Crystal	Symmetry	System	Method	Result
Cs2I6InNa	P4/mmm	at 1.5 GPa	PBEsol	volume 39.8 Å³ per atom
PbSiSn2	P3m1	on the lattice of Sn2GeSi	r2SCAN+rVV10	density of states within about 0.2 eV of the Fermi level 0.142 states/eV per atom